(1 1 0) Cu5Ag surface (Amm2), 6.7 Å thin film | HSE06 (remark: doubtful: it includes the strain energy of another functional's geometry) | surface energy: 1.24 J/m2
(1 1 0) Al2IrRu3Ta2 surface (P4mm), 4.3 Å thin film | HISS (remark: doubtful: it includes the strain energy of another functional's geometry) | surface energy: 2.60 J/m2
hcp Ni (P63/mmc), (11-20) surface, 3.7 Å film | LDA (remark: doubtful: it includes the strain energy of another functional's geometry) | surface energy: 2.85 J/m2 [experiment: Ni (Fm-3m): mean surface energy 2.3 J/m²]
(11-20) Al3InPAs3 surface (R3m), 6.1 Å thin film | r²SCAN | surface energy: 0.86 J/m2
(0 1 0) BiAuBaSe3 surface (P21/m), 4.2 Å thin film | r²SCAN (remark: doubtful: it includes the strain energy of another functional's geometry) | surface energy: 0.38 J/m2
(1 0 0) Pb2SeTe surface (I41/amd), 12.6 Å thin film | PET-OMat-S (machine-learned potential) | surface energy: 0.10 J/m2
(1 0 0) ZnHgBeS3 surface (Imm2), 5.6 Å thin film | PET-OMAD-S (machine-learned potential) | surface energy: 0.48 J/m2
lithium oxide (Li2O) (P42/mnm), (1 0 1) face, 12.4 Å thin film | rigid-ion Morse (force field) | surface energy: 0.74 J/m2